Calculated properties

[r2SCAN] amorphous InGaZnO₄ (a-InGaZnO₄), In atom (with a share of the trapped electrons; neighbours O at 2.08, 2.17 and 2.26 Å; nearest metal Ga at 2.64 Å; 1.57 Å from the defect) at an O vacancy holding one H (charge -1; as H on metal; the missing O was bonded to 1 In, 1 Ga and 1 Zn; nearest metals In at 1.6 Å, Ga at 1.7 Å, Zn at 2.5 Å, Zn at 2.7 Å and Ga at 3.7 Å) (remark: a learned potential made the glass; metals trap two of the electrons, and in HSE06 such forms are almost never as stable as charge +1): additional s electron count in the atom's sphere compared with its defect-free value = 0.14
[r2SCAN] amorphous oxide with a metal composition of In:Ga:Zn = 2:1:1, Zn atom (with a share of the trapped electrons; neighbours O at 1.93, 1.95 and 2.13 Å; nearest metal In at 2.64 Å; 1.68 Å from the defect) at an O vacancy (charge 0; the missing O was bonded to 3 In and 1 Zn; nearest metals Zn at 1.7 Å, In at 2.1 Å, In at 2.1 Å, In at 2.6 Å and In at 3.5 Å) (remark: a learned potential made the glass): additional s electron count in the atom's sphere compared with its defect-free value = 0.05
[r2SCAN] amorphous oxide with a metal composition of In:Ga:Zn = 1:3:2, Zn atom (with a share of the trapped electrons; neighbours O at 1.88, 2.01 and 2.14 Å; nearest metal Ga at 2.44 Å; 1.4 Å from the defect) at an O vacancy (charge 0; the missing O was bonded to 1 Ga and 3 Zn; nearest metals Zn at 1.4 Å, Ga at 1.6 Å, Zn at 2.0 Å, Zn at 2.0 Å and Ga at 3.1 Å) (remark: a learned potential made the glass): additional s electron count in the atom's sphere compared with its defect-free value = 0.09
[r2SCAN] amorphous In-Ga-Zn oxide (In:Ga:Zn = 1:1:4), Ga atom (with a share of the trapped electrons; neighbours O at 1.81, 1.87 and 1.88 Å; nearest metal Ga at 2.71 Å; 1.64 Å from the defect) at an O vacancy (charge 0; the missing O was bonded to 2 Ga and 1 Zn; nearest metals Ga at 1.4 Å, Ga at 1.6 Å, Zn at 1.7 Å, Ga at 3.1 Å and Ga at 3.5 Å) (remark: a learned potential made the glass): additional s electron count in the atom's sphere compared with its defect-free value = 0.05
[r2SCAN] amorphous In-Ga-Zn oxide (In:Ga:Zn = 10:1:1), Zn atom (with a share of the trapped electrons; neighbours O at 1.91 and 1.93 Å; nearest metal In at 2.57 Å; 4.62 Å from the defect) at interstitial H (charge -1; as a hydroxyl; nearest metals In at 2.6 Å, Ga at 2.6 Å, Ga at 2.8 Å, In at 2.8 Å and In at 3.1 Å) (remark: a learned potential made the glass; it may ionize in a larger cell; metals trap two of the electrons, and in HSE06 such forms are almost never as stable as charge +1; includes a lasting rearrangement of the glass): additional s electron count in the atom's sphere compared with its defect-free value = 0.14
[r2SCAN] amorphous In-Ga oxide (In:Ga = 3:1), Ga atom (with a share of the trapped electrons; neighbours O at 1.82, 1.88 and 2.00 Å; H at 1.55 Å; nearest metal Ga at 2.76 Å; 1.55 Å from the defect) at an O vacancy holding one H (charge -1; as H on metal; the missing O was bonded to 1 In and 2 Ga; nearest metals Ga at 1.7 Å, Ga at 1.9 Å, In at 2.0 Å, In at 3.2 Å and Ga at 3.2 Å) (remark: a learned potential made the glass; it may ionize in a larger cell; metals trap two of the electrons, and in HSE06 such forms are almost never as stable as charge +1): additional s electron count in the atom's sphere compared with its defect-free value = 0.07
[r2SCAN] amorphous oxide with a metal composition of In:Ga:Zn = 2:1:2, Zn atom (with a share of the trapped electrons; neighbours O at 1.96, 1.99 and 2.30 Å; nearest metal Zn at 2.42 Å; 3.77 Å from the defect) at interstitial H (charge -1; as a hydroxyl; nearest metals Zn at 2.6 Å, In at 2.7 Å, In at 2.7 Å, In at 2.8 Å and Zn at 3.0 Å) (remark: a learned potential made the glass; metals trap two of the electrons, and in HSE06 such forms are almost never as stable as charge +1; includes a lasting rearrangement of the glass): additional s electron count in the atom's sphere compared with its defect-free value = 0.07
[r2SCAN] amorphous In-Ga oxide (In:Ga = 1:1), In atom (with a share of the trapped electrons; neighbours O at 2.14, 2.16 and 2.17 Å; nearest metal Ga at 2.67 Å; 3.5 Å from the defect) at interstitial H (charge -1; as a hydroxyl; nearest metals Ga at 2.4 Å, Ga at 2.5 Å, In at 2.7 Å, In at 2.7 Å and Ga at 2.7 Å) (remark: a learned potential made the glass; metals trap two of the electrons, and in HSE06 such forms are almost never as stable as charge +1; includes a lasting rearrangement of the glass): additional s electron count in the atom's sphere compared with its defect-free value = 0.20
[r2SCAN] amorphous oxide with a metal composition of In:Ga:Zn = 3:1:2, In atom (with a share of the trapped electrons; neighbours O at 2.13, 2.17, 2.39 and 2.42 Å; nearest metal Zn at 2.63 Å; 2.0 Å from the defect) at an O vacancy (charge 0; the missing O was bonded to 3 In and 1 Zn; nearest metals Zn at 1.5 Å, In at 2.0 Å, In at 2.4 Å, In at 2.7 Å and In at 3.4 Å) (remark: a learned potential made the glass; includes a lasting rearrangement of the glass): additional s electron count in the atom's sphere compared with its defect-free value = 0.18
[r2SCAN] amorphous oxide with a metal composition of In:Ga:Zn = 1:1:2, In atom (with a share of the trapped electrons; neighbours O at 2.17, 2.18 and 2.28 Å; nearest metal Zn at 2.75 Å; 3.66 Å from the defect) at interstitial H (charge -1; as a hydroxyl; nearest metals Zn at 2.5 Å, Zn at 2.5 Å, Zn at 2.6 Å, Ga at 2.7 Å and In at 2.8 Å) (remark: a learned potential made the glass; metals trap two of the electrons, and in HSE06 such forms are almost never as stable as charge +1; includes a lasting rearrangement of the glass): additional s electron count in the atom's sphere compared with its defect-free value = 0.24
[r2SCAN] amorphous oxide with a metal composition of In:Ga:Zn = 4:1:1, In atom (with a share of the trapped electrons; neighbours O at 2.25, 2.25, 2.30 and 2.39 Å; nearest metal In at 3.01 Å; 3.86 Å from the defect) at interstitial H (charge -1; as a hydroxyl; nearest metals Ga at 2.5 Å, Zn at 2.7 Å, In at 2.7 Å, Zn at 3.1 Å and In at 3.2 Å) (remark: a learned potential made the glass; it may ionize in a larger cell; metals trap two of the electrons, and in HSE06 such forms are almost never as stable as charge +1): additional s electron count in the atom's sphere compared with its defect-free value = 0.19
[r2SCAN] amorphous indium-gallium oxide (2:1 In:Ga), Ga atom (with a share of the trapped electrons; neighbours O at 1.88, 1.95 and 1.98 Å; nearest metal In at 2.60 Å; 2.37 Å from the defect) at interstitial H (charge -1; as a hydroxyl; nearest metals Ga at 2.4 Å, In at 2.7 Å, In at 2.8 Å, In at 2.8 Å and In at 3.2 Å) (remark: a learned potential made the glass; it may ionize in a larger cell; metals trap two of the electrons, and in HSE06 such forms are almost never as stable as charge +1): additional s electron count in the atom's sphere compared with its defect-free value = 0.14